First-principles data

orthorhombic TiCoSi (space group Pnma) | PBEsol | V/N: 12.6 Å3/atom
FeCu2Al4 (space group R-3m) | SevenNet-0 (machine-learned potential) | V/N: 13.9 Å3/atom
hexagonal Nb$_{2}$CuC (space group P6$_{3}$/mmc) | r2SCAN | V/N: 14.0 Å3/atom
YRu4As10P2 (space group P1) | r2SCAN | V/N: 17.8 Å3/atom
triclinic Sb$_{4}$In$_{2}$Se$_{7}$SCl$_{2}$ (space group P1) | PET-OMAD-S (machine-learned potential) | V/N: 24.3 Å3/atom
TmFe2Si2 (space group I4/mmm) | PBEsol | V/N: 14.4 Å3/atom
trigonal Ba$_{2}$Rh (space group P$\bar{3}$m1) | PET-MAD-S 1.6 (machine-learned potential) | V/N: 40.5 Å3/atom
tetragonal Fe$_{3}$Co$_{2}$ (space group I4/mmm) | MACE-MPA-0 (machine-learned potential) | V/N: 11.7 Å3/atom
orthorhombic Co$_{4}$RhNiAl$_{6}$ (space group Imm2) | PET-OMat-S (machine-learned potential) | V/N: 12.0 Å3/atom
rhombohedral Mg$_{3}$ZnIn$_{4}$As$_{4}$Se$_{4}$ (space group R3m) | PET-OMat-S (machine-learned potential) | V/N: 28.1 Å3/atom
tetragonal Mg$_{2}$Hg$_{4}$MnZnTe$_{8}$ (space group I$\bar{4}$2m) | HSE06 | V/N: 33.7 Å3/atom
orthorhombic Cs$_{3}$RbGe$_{2}$Cl$_{6}$Br$_{2}$ (space group Amm2) | PBEsol | V/N: 33.4 Å3/atom